Simulation summary

## non-crystalline Ga2O3, reaction Ga-O + H2 → Ga-H + H-O of one molecule with one Ga-O bond, at one 1.78 Å bond picked for a low transition state and for a low product, with the attacked Ga bonded to 4 O, and the leaving O to 2 Ga at an angle of 140° to the bond
r²SCAN on r²SCAN+rVV10 geometries results
remark: not checked against measurements; a learned potential made the glass; the search is unsure in glasses with a metal
energy of the unreacted molecule adjacent to the bond vs. the isolated molecule and guest-free glass: 0.34 eV

## non-crystalline WO3, reaction W-O + H2 → W-H + H-O of one molecule with one W-O bond, at one 1.7 Å bond picked for a low product, with the attacked W bonded to 4 O, and the leaving O to 1 W
r²SCAN+rVV10 results
remark: not checked against measurements; a learned potential made the glass; its cells are open ones, with large voids; the search is unsure in glasses with a metal
energy of the unreacted molecule adjacent to the bond vs. the isolated molecule and guest-free glass: -0.10 eV

## hydrogenated amorphous silicon carbide (SiC:H) with 42% H (modelled as Si40C44H60), reaction Si-H + H2S → Si-SH + H2 of one molecule with one Si-H bond, at one 1.5 Å bond picked for a low transition state, with the attacked Si bonded to 1 H and 3 C, and the leaving H to 1 Si
rev-vdW-DF2 on r²SCAN+rVV10 geometries results
remark: not checked against measurements; the glass is a bond-switching model
energy of the unreacted molecule adjacent to the bond vs. the isolated molecule and guest-free glass: 0.01 eV

## amorphous SiOCN with 11% H (modelled as Si40O40N18C10H14), reaction Si-O + HBr → Si-Br + H-O of one molecule with one Si-O bond, at one 1.63 Å bond picked for a low transition state, with the attacked Si bonded to 4 O, and the leaving O to 2 Si at an angle of 156° to the bond
PBE0-D3(BJ) on r²SCAN+rVV10 geometries results
remark: not checked against measurements; the glass is a bond-switching model
energy of the unreacted molecule adjacent to the bond vs. the isolated molecule and guest-free glass: -0.64 eV

## non-crystalline Nb2O5, reaction Nb-O + H2S → Nb-SH + H-O of one molecule with one Nb-O bond, at one 2.01 Å bond picked for a low transition state, with the attacked Nb bonded to 5 O, and the leaving O to 2 Nb at an angle of 151° to the bond
r²SCAN+rVV10 results
remark: not checked against measurements; a learned potential made the glass; other bonds change too; the search is unsure in glasses with a metal
energy of the unreacted molecule adjacent to the bond vs. the isolated molecule and guest-free glass: -0.31 eV

## non-crystalline GeS2, reaction Ge-S + HCl → Ge-Cl + H-S of one molecule with one Ge-S bond, at one 2.27 Å bond picked as typical, with the attacked Ge bonded to 4 S, and the leaving S to 2 Ge at an angle of 82° to the bond
r²SCAN on r²SCAN+rVV10 geometries results
remark: not checked against measurements; a learned potential made the glass
energy of the unreacted molecule adjacent to the bond vs. the isolated molecule and guest-free glass: -0.10 eV

## non-crystalline La2O3, reaction La-O + NH3 → La-NH2 + H-O of one molecule with one La-O bond, at one 2.46 Å bond picked as typical, with the attacked La bonded to 7 O, and the leaving O to 4 La at angles of 104°, 106° and 135° to the bond
PBE0-D3(BJ) on r²SCAN+rVV10 geometries results
remark: not checked against measurements; a learned potential made the glass; other bonds change too; the search is unsure in glasses with a metal; includes a lasting rearrangement of the glass
energy of the unreacted molecule adjacent to the bond vs. the isolated molecule and guest-free glass: -0.69 eV

## non-crystalline GeSe, reaction Ge-Se + HF → Ge-F + H-Se of one molecule with one Ge-Se bond, at one 2.4 Å bond picked as typical, with the attacked Ge bonded to 2 Se and 2 Ge, and the leaving Se to 2 Ge at an angle of 96° to the bond
r²SCAN+rVV10 results
remark: not checked against measurements; a learned potential made the glass
energy of the unreacted molecule adjacent to the bond vs. the isolated molecule and guest-free glass: -0.38 eV